DFT results

Calculations on an O atom (bonded to C and Ti) of intact adsorbed Ti(OiPr)4 on bare Ir(111) surface (areal coverage of 0.63 per square nanometer) with RPBE ΔSCF on r²SCAN+rVV10 geometries (remark: not checked against measurements; a charge-transfer final state, so the main line may lie higher) yield a core-level O 1s binding-energy shift (relative to O bonded to C and Ti in gaseous Ti(OiPr)4, after adding the adsorbate-free surface's work function) of 0.46 eV.

With hybrid DFT (HSE06), we obtain for Mn on Mg's site in MgZnSe2 in P-4m2 (an ordered alloy, with the pure elements as reservoirs) (remark: a hybrid suits this metal reservoir poorly; not checked against measurements) a formation energy with Fermi level in mid gap of 0.17 eV, a most stable charge with Fermi level in mid gap of 0.00 e, a formation energy with Fermi level at valence band top (charge +1) of 0.16 eV and a formation energy with Fermi level at valence band top (charge 0) of 0.17 eV.

With BEEF-vdW on rev-vdW-DF2 geometries, we obtain for an ordered monolayer of the phosphonic acid C11H23O3P (R-PO(OH)2 → RPO3H* + ½ H2, R = undec-10-enyl) on clean silver (111) surface (3.47 × 10¹⁴ molecules/cm², 1 per cell) (remark: this kind of calculation missed its lab check; such changes were mostly too negative) a change in work function on coating of -0.19 eV.

Calculations on an O atom (neighbours Ga at 1.84 Å (which has 4 O), Ga at 1.89 Å (3 O), Zn at 2.05 Å (4 O); 2.44 Å from the defect) at an O vacancy (charge 0; the missing O was bonded to 2 Ga and 1 Zn; nearest metals Ga at 1.4 Å, Ga at 1.7 Å, Zn at 2.1 Å, Ga at 3.5 Å and Ga at 3.8 Å) in amorphous Ga-Zn oxide (Ga:Zn = 2:1) (1 eV broadening, energy scale calibrated to ZnO's measured peak) with r²SCAN with half a core hole (remark: such values missed their lab check; a learned potential made the glass) yield an onset of the O K-edge absorption (where the cross-section reaches 0.25 Mb) of 531.94 eV, a centroid of the O K-edge absorption (over 528 to 548 eV) of 539.02 eV, a peak energy of the O K-edge absorption (1st of 4 peaks) of 533.5 eV, a peak energy of the O K-edge absorption (2nd of 4 peaks) of 537.2 eV, a peak energy of the O K-edge absorption (3rd of 4 peaks) of 539.1 eV and a peak energy of the O K-edge absorption (4th of 4 peaks) of 543.1 eV.

With LAK on r²SCAN geometries, we obtain for a Zn atom (bonded to 4 O; 3.67 Å from the defect) at an O vacancy (charge +2; the missing O was bonded to 1 In, 1 Ga and 2 Zn; nearest metals Ga at 2.1 Å, Zn at 2.4 Å, In at 2.6 Å, Zn at 2.8 Å and In at 3.1 Å) in a-InGaZnO (In:Ga:Zn = 2:1:2) (remark: such values missed their lab check; a learned potential made the glass; includes a lasting rearrangement of the glass) a quadrupole coupling C_Q of ⁶⁷Zn of 24.2 MHz.

Calculations on a Hf atom (in C7H11HfN; bonded to N and 5 C, and to 3 O of the surface) of the adsorbed product of the step O-H* + O-Hf(C5H5)(NMe2)2* → (O)2Hf(C5H5)(NMe2)* + HNMe2 (earlier: HfCp(NMe2)3 binds at O-H and loses NMe2 as HNMe2) on hydroxylated monoclinic ZrO2(001) surface (7.5 bridging OH/nm²) (areal coverage of 0.93 per square nanometer) with r²SCAN ΔSCF on r²SCAN+rVV10 geometries (remark: its lab check passed, but had no case like this; its calibration, in a metal, may not carry over; the product may have lower forms; less sure for a transition metal in a compound) yield a core-level Hf 4f7/2 binding energy (from the vacuum level of the adsorbate-free surface, calibrated to one measured line) of 21.21 eV.

Calculations on hexagonal SiC (4H, P6₃mc) with 1.3×10²¹ Be atoms/cm³ occupying 2.78% of the Si positions (uncharged dopants in a regular array, each on a hexagonal site next to 4 carbon atoms, r2SCAN lattice as before doping, 3m symmetry at the dopant, SOC ignored) with DFT (r2SCAN) (remark: not checked against measurements; another form is close in energy, and other methods may prefer it) yield a Fermi level below the valence band edge (undoped host with as many holes in rigid bands) of 0.310 eV and a density of states at the Fermi level (undoped host with as many holes in rigid bands) of 1.4e+22 per eV per cm³.

With r²SCAN ΔSCF on HSE06 geometries, we obtain for an O atom (bonded to 3 Hf at 2.05 to 2.37 Å; 5.3 Å from the defect's centre; 2.5 Å into the amorphous HfO2 from the interface) at interstitial H (charge -1; 1.8 Å into the amorphous SiO2 from the interface) in a stack of amorphous HfO2 film on amorphous SiO2 (remark: atoms' shifts narrowly missed their lab check; one small model of the interface) a core-level O 1s binding-energy shift (relative to the same atom without the defect) of -0.13 eV.

With rev-vdW-DF2//r²SCAN+rVV10, we obtain for the etch reaction MnCl2(s) + CNCH3(g) → MnCl2(CNCH3)(g) of MnCl2(s) in R-3m (remark: only r2SCAN+rVV10 has a lab check's verdict) an overall reaction energy per atom removed of 0.95 eV.

Calculations on an O atom (bonded to 2 In and 2 Zn at 1.95 to 2.28 Å) in amorphous oxide of In and Zn in the atomic ratio 1:2 (defect-free quenched configuration #7) with DFT (r2SCAN) (remark: such values missed their lab check; a learned potential made the glass; the sign means little, as η is near 1) yield a quadrupole coupling C_Q of ¹⁷O of -3.01 MHz and a field-gradient asymmetry η of 0.91.

Calculations on ZnO (P63mc) with V on 6.25% of the Zn sites (2.6×10²¹ cm⁻³) (periodic array of neutral dopants, at the undoped r2SCAN lattice, no spin-orbit coupling) with DFT (r2SCAN) (remark: not checked against measurements) yield a shift of the valence band edge on doping (aligned at the host's cores) of -0.032 eV, a spectral weight kept by the valence band edge of 73 %, a share of the valence band edge on V of 0.2 %, a spin splitting of the valence band edge (minority minus majority) of 0.004 eV, a shift of the conduction band edge on doping (aligned at the host's cores) of -0.001 eV and a spectral weight kept by the conduction band edge of 98 %.

With rev-vdW-DF2, we obtain for Zr(CH3O)(CH3)* → Zr(CH3)* + CH3O* on the Si-terminated ZrSi2(021) surface (c < a < b) (remark: the barrier may be too low, as DFT didn't follow the whole path) a Zr-O distance in the transition state (breaking bond) of 3.12 Å, a magnitude of the transition state's imaginary frequency (rigid slab) of 56 cm-1, a net Bader charge on the adsorbate in the transition state of 0.16 e and a zero-point correction to the forward barrier of -0.03 eV.

Calculations on the gas-phase silylation Co(tmeda)Cl2 + SiHCl3 → Co(SiCl3)(tmeda)Cl + HCl (tmeda: tetramethylethylenediamine) with r²SCAN-D4//ωB97X-D3(BJ) (remark: not checked against measurements) yield an activation enthalpy at 298 K (from separated reactants, quartet path) of 136.1 kJ/mol.

Calculations on one HF molecule on free-standing graphene with a four-atom hole (one C and its three neighbours) (at the TS for diffusion through the layer) with r²SCAN+rVV10 yield a widening of the opening (mean in-plane move of the nearest atoms away from the guest) of 0.15 Å, a largest displacement of an atom of the sheet of 0.25 Å and a deformation energy of the sheet of 0.56 eV.

With DFT (PBEsol), we obtain for the band of the antisymmetric Mo-O stretch of O bonded to Mo (one mode per cell) at the reacting site after the step N-H* + MoO2Cl2 → N-MoO2Cl* + HCl on TiN(111) with a full layer of NH in place of the next N layer (supercell cross-section 0.9 nm²) (remark: not checked against measurements; an idealized termination; the product may have lower forms) an infrared intensity (per cell, field normal to the surface) of 0.0 km/mol.

With HSE06-D3(BJ)//r²SCAN+rVV10, we obtain for the etch step *InF + *O + HF(g) + HF(g) → *InF-F + *O-H + HF(g) (HF splitting its H-F bond over InF and O, with a second HF as the proton's relay) on fluorinated (111) surface of bixbyite In2O3 bearing 3.4 bridging fluorine atoms per square nanometer (at a site with one In that starts bonded to O at 2.15, O at 2.16, O at 2.20, O at 2.25, O at 2.27 and F at 2.28 Å, 1.78 nm² cell) (remark: not checked against measurements) a reaction energy (from the separated reactants to the separated products) of -1.09 eV.